BeAl2SiN4 (I-42m) by DFT-PBEsol (remark: doubtful) => directionally averaged hole effective mass (harmonic mean) 0.714 m₀
ZnMgSe2 (P1) by DFT-r2SCAN => directionally averaged hole effective mass (harmonic mean) 0.435 m₀, relative energy vs. Pmc21 ordering 2.312 meV/atom
Mg2Al2Se5 (P-3m1), at 3 gigapascals by SCAN+rVV10 => directionally averaged hole effective mass (harmonic mean) 0.668 m₀
C5H4Br2OS2 (C2/c) by HLE16 => directionally averaged hole effective mass (harmonic mean) 1.722 m₀
Li4Sr4As3P (Pm), at 1 gigapascals by BEEF-vdW => directionally averaged hole effective mass (harmonic mean) 0.336 m₀
Ca2ScBiO6 (R-3) by DFT-r2SCAN => directionally averaged hole effective mass (harmonic mean) 1.396 m₀
cubic double perovskite ScPb2TaO6, at 12 gigapascals by DFT-r2SCAN => directionally averaged hole effective mass (harmonic mean) 0.461 m₀
C3H3FN2O3 (P21/m) by HSE12+SOC (remark: doubtful) => directionally averaged hole effective mass (harmonic mean) 5.177 m₀